DFT results

the intermediate in the aqueous cleavage of the Si-N bond of Si(NHSiH3)3-NH2 (a cluster model of silicon nitride) by water (helped by HF) (3 further explicit waters, etchant at 1 mol/L, associative path; at this point: adduct) was studied in ωB97M-V/SMD//B3LYP-D4, where its WBI of the Si–N bond to the leaving group equals 0.38, its net atomic charge of the silicon centre from intrinsic atomic orbitals equals 1.71 e, its IAO atomic charge on the departing N atom equals -0.77 e and its Wiberg bond index (WBI) for the new Si-O bond equals 0.54.
the second intermediate in the aqueous cleavage of the Si-N bond of Si(CH3)(NH2)2-NHSiH3 (a cluster model of SiCN) by water (helped by H3PO4) (3 further explicit waters, etchant at 1 mol/L, associative path; at this point: adduct) was studied in ωB97M-V/SMD//B3LYP-D4, where its WBI of the Si–N bond to the leaving group equals 0.75, its net atomic charge of the silicon centre from intrinsic atomic orbitals equals 1.67 e, its IAO atomic charge on the departing N atom equals -1.16 e and its Wiberg bond index (WBI) for the new Si-O bond equals 0.73.
the third transition state in the aqueous cleavage of the Si-N bond of Si(OSiH3)2(NH2)-NHSiH3 (a cluster model of silicon oxynitride) by HF with H3O⁺ (3 further explicit waters, etchant at 1 mol/L, its parts already together, associative path; at this point: Si-O forms) was studied in ωB97M-V/SMD//B3LYP-D4, where its WBI of the Si–N bond to the leaving group equals 0.49, its net atomic charge of the silicon centre from intrinsic atomic orbitals equals 1.89 e, its IAO atomic charge on the departing N atom equals -0.94 e and its Wiberg bond index (WBI) for the incipient Si–O bond equals 0.07.
the third transition state in the aqueous cleavage of the Si-N bond of Si(OH)3-NH2 (a cluster model of silicon nitride) by acid hydrolysis with H3O⁺ (3 further explicit waters, etchant at 1 mol/L, associative path; at this point: Si-N breaks) was studied in ωB97M-V/SMD//B3LYP-D4, where its WBI of the Si–N bond to the leaving group equals 0.20, its net atomic charge of the silicon centre from intrinsic atomic orbitals equals 1.91 e and its IAO atomic charge on the departing N atom equals -0.83 e.